Calculated properties

r2SCAN+rVV10 run on Y(0001)/V-terminated VB2(0001) (remark: this method failed its lab check) finished: work of separation (WoS) = 3.35 J/m2, work of adhesion Wad (at most 2γ_metal) = 2.42 J/m2, wetting angle = 0 deg
r2SCAN+rVV10 with HSE06 band edges run on ZrTe2/SnSe monolayer junction (remark: this method failed a lab check: a barrier's change between two contacts, against spectra) finished: n-type SBH = 1.41 eV, p-type SBH = 0.135 eV